the reaction MoOCl4* → MoOCl3* + Cl* on Mo(110) precovered with 6.2 O per nm², 1.12 nm² cell by harmonic transition-state theory on r2SCAN+rVV10//rev-vdW-DF2 (remark: the same calculation in rev-vdW-DF2 missed its lab check on clean surfaces' barriers; an adsorbed state may be short-lived; it may split as it lands; no saddle, as the path falls straight to the products; may be too fast, as any rise to the separated fragments isn't counted) → log10 of the forward rate constant in s⁻¹ (200 °C) 10.1, log10 of the forward rate constant in s⁻¹ (300 °C) 10.5, log10 of the forward rate constant in s⁻¹ (400 °C) 10.7
reaction Ru(Cp)* → Ru(cyclo[CCHCHCHCH])* + H* on Ru(0001) precovered with 3.9 CN per nm², A = 1.02 nm² by harmonic transition-state theory on r2SCAN+rVV10//rev-vdW-DF2 (remark: the same calculation in rev-vdW-DF2 missed its lab check on clean surfaces' barriers) → log10 of the forward rate constant in s⁻¹ (200 °C) 3.8, log10 of the forward rate constant in s⁻¹ (300 °C) 5.4, log10 of the forward rate constant in s⁻¹ (400 °C) 6.6, log10 of the backward rate constant in s⁻¹ (300 °C, per site at unit coverages) 5.7